Hf2Ni3Si4 [Cmce], +3% biaxial strain in the (001) plane / LAK / average DOS within approximately ±0.4 eV of the Fermi level: 0.385 states/eV per atom